DFT results

[r2SCAN-D4/SMD//B3LYP-D4 with no outer waters] aqueous-phase equilibrium with reactants [VO2(C3H4O4)(H2O)3]⁺ + C3H4O4 and products [VO(C3H3O4)(C3H4O4)(OH)]⁺ + 3 H2O, ligand, in any protonation state: malonate (remark: not checked against measurements, and ωB97M-V/SMD's mean absolute error on binding constants is 9.3 log units): log Keq at 25 °C = 0.6